First-principles data

bare Si0.5Ge0.5(100), with buckled dimers (p(2×2)), reaction BCl3 → BCl2* + Cl*, 1.22 nm² cell, gas at 10 Pa by transition-state theory on r²SCAN+rVV10 (remark: this method missed its lab check on sticking probabilities; no saddle was found; one random arrangement of the alloy; the product can fall back, so it assumes a further step that takes 1 s) → lg(r_net / s⁻¹) per site, competing pathways excluded, T = 150 °C 4.4, lg(r_net / s⁻¹) per site, competing pathways excluded, T = 250 °C 4.3, lg(r_net / s⁻¹) per site, competing pathways excluded, T = 350 °C 3.1, lg(r_net / s⁻¹) per site, competing pathways excluded, T = 450 °C 1.1
amorphous SiO2 with 4.1 OH per 100 Å² of surface, reaction O-H* + Ru(EtCp)(NC4H4) → O-Ru(EtCp)* + pyrrole (Ru(EtCp)(NC4H4) = (ethylcyclopentadienyl)(pyrrolyl)ruthenium) at a full inhibitor layer of acetic acid (bound by AcOH + OH* → C2H3O2* + H2O; 3.4 per nm²), 1.45 nm² surface unit cell, gas-phase pressure of 10 Pa by transition-state theory on rev-vdW-DF2//r²SCAN+rVV10 (remark: not checked against measurements; from a constrained structure, not a true saddle; one patch of a glass that a learned potential made; the separated products may be too high; the slab has a lower form; with estimated vibrations) → lg(r_net / s⁻¹) per site, competing pathways excluded, T = 150 °C -23.4, lg(r_net / s⁻¹) per site, competing pathways excluded, T = 250 °C -19.3, lg(r_net / s⁻¹) per site, competing pathways excluded, T = 350 °C -16.6
amorphous Si2N2O surface model with NH2, OH and NH groups at respective areal densities of 1.7, 3.4 and 3.4 nm⁻², reaction N-H* + SiMe3(NMe2) → N-SiMe3* + HNMe2 (SiMe3(NMe2) = (dimethylamino)trimethylsilane), 1.18 nm² surface unit cell, gas-phase pressure of 10 Pa by transition-state theory on rev-vdW-DF2//r²SCAN+rVV10 (remark: this method missed its lab check on sticking probabilities; its edge-sharing tetrahedra may be unusually reactive; one patch of a glass that a learned potential made; the slab has a lower form; with estimated vibrations) → lg(r_net / s⁻¹) per site, competing pathways excluded, T = 150 °C -9.3, lg(r_net / s⁻¹) per site, competing pathways excluded, T = 250 °C -8.0, lg(r_net / s⁻¹) per site, competing pathways excluded, T = 350 °C -7.1, lg(r_net / s⁻¹) per site, competing pathways excluded, T = 450 °C -6.5
amorphous Al2O3 with 7.2 OH per 100 Å² of surface, reaction [C2H5O]* + Mo(cht)(CO)3 → [C2H5O]Mo(cht)(CO)2* + CO (Mo(cht)(CO)3 = tricarbonyl(cycloheptatriene)molybdenum) at a full inhibitor layer of ethanol (bound by EtOH + OH* → C2H5O* + H2O; 5.4 per nm²), less one molecule per cell,, 1.11 nm² surface unit cell, gas-phase pressure of 10 Pa by transition-state theory on ωB97M-V//r²SCAN+rVV10 (remark: not checked against measurements; a spectator ligand has slipped on or left its metal; from a constrained structure, not a true saddle; one patch of a glass that a learned potential made; the slab has a lower form; with estimated vibrations) → lg(r_net / s⁻¹) per site, competing pathways excluded, T = 150 °C -4.5, lg(r_net / s⁻¹) per site, competing pathways excluded, T = 250 °C -4.1, lg(r_net / s⁻¹) per site, competing pathways excluded, T = 350 °C -3.8
bare W(110), reaction HfCpCl3 → Hf(C5H5)Cl2* + Cl* (HfCpCl3 = trichloro(cyclopentadienyl)hafnium) at a full inhibitor layer of acetylacetone (enol) (bound by Hacac → C5H7O2* + ½ H2; 2.7 per nm²), less one molecule per cell,, 1.48 nm² cell, gas at 10 Pa by transition-state theory on optB88-vdW//r²SCAN+rVV10 (remark: not checked against measurements; the product can fall back, so it assumes a further step that takes 1 s; with estimated vibrations) → lg(r_net / s⁻¹) per site, competing pathways excluded, T = 150 °C -2.2, lg(r_net / s⁻¹) per site, competing pathways excluded, T = 250 °C -1.8, lg(r_net / s⁻¹) per site, competing pathways excluded, T = 350 °C -1.5
amorphous HfO2 with 6.7 OH per 100 Å² of surface, reaction BuNH2 → C4H10N* + H* (by N-H scission; BuNH2 = butylamine), 1.19 nm² surface unit cell, gas-phase pressure of 10 Pa by transition-state theory on ωB97M-V//r²SCAN+rVV10 (remark: r2SCAN+rVV10 missed its lab check on sticking probabilities; a lower path may exist; one patch of a glass that a learned potential made; the product can fall back, so it assumes a further step that takes 1 s; with estimated vibrations) → lg(r_net / s⁻¹) per site, competing pathways excluded, T = 150 °C -12.4, lg(r_net / s⁻¹) per site, competing pathways excluded, T = 250 °C -10.3, lg(r_net / s⁻¹) per site, competing pathways excluded, T = 350 °C -10.7, lg(r_net / s⁻¹) per site, competing pathways excluded, T = 450 °C -11.2
bare Ru(0001), reaction Hf(OtBu)4 → Hf(OtBu)3* + OtBu* (Hf(OtBu)4 = tetrakis(tert-butoxo)hafnium) at a full inhibitor layer of ethanol (bound by EtOH → C2H5O* + ½ H2; 5.7 per nm²), 1.57 nm² cell, gas at 10 Pa by transition-state theory on optB88-vdW//r²SCAN+rVV10 (remark: not checked against measurements; from a constrained structure, not a true saddle; the final products' energy is unknown; the inhibitors move aside, over an unknown barrier; with estimated vibrations) → lg(r_net / s⁻¹) per site, competing pathways excluded, T = 150 °C -37.1, lg(r_net / s⁻¹) per site, competing pathways excluded, T = 250 °C -31.0, lg(r_net / s⁻¹) per site, competing pathways excluded, T = 350 °C -26.9
a-Si3N4 surface bearing 4.3 NH2 groups and 4.3 NH groups per nm², reaction C2H2N3* + H2 → triazole + H* at a full inhibitor layer of 1,2,4-triazole (bound by triazole + NH2* → C2H2N3* + NH3; 3.4 per nm²), 1.16 nm² surface unit cell, gas-phase pressure of 10 Pa by transition-state theory on rev-vdW-DF2//r²SCAN+rVV10 (remark: r2SCAN+rVV10 missed its lab check on layers' densities and losses; its edge-sharing tetrahedra may be unusually reactive; one patch of a glass that a learned potential made; the loss may only thin the layer; the slab has a lower form) → lg(r_net / s⁻¹) per site, competing pathways excluded, T = 150 °C -28.2, lg(r_net / s⁻¹) per site, competing pathways excluded, T = 250 °C -22.0, lg(r_net / s⁻¹) per site, competing pathways excluded, T = 350 °C -17.7, lg(r_net / s⁻¹) per site, competing pathways excluded, T = 450 °C -14.6